[WC] Ag5Pd5Sn2 (Pmm2), Pmm2 ordered phase, 58% dissimilar pairs (remark: doubtful: it includes the strain energy of another functional's geometry): ΔE relative to the Pmmm ordered structure (67% unlike pairs) = -1.666 meV atom⁻¹